## bare Au(111), ordered monolayer of the thiol C11H24OS (R-SH → RS* + ½ H2, R = 11-hydroxyundecyl), 4.58 molecules per nm², 1 per cell
BEEF-vdW on rev-vdW-DF2 geometries results
remark: this kind of calculation missed its lab check; without the metal adatoms that real thiolates bind; such changes were mostly too negative; without the herringbone reconstruction
work function shift relative to the uncoated surface: -1.70 eV

## bare Al(111), ordered monolayer of the amine C4H11N (R-NH2 → RNH2*, R = butyl), 4.15 molecules per nm², 2 per cell
r2SCAN+rVV10 on rev-vdW-DF2 geometries results
remark: this kind of calculation missed its lab check; such changes were mostly too negative; a thicker slab binds a little more weakly; its size may be too small, as electrons may leak into the layer
work function shift relative to the uncoated surface: -2.64 eV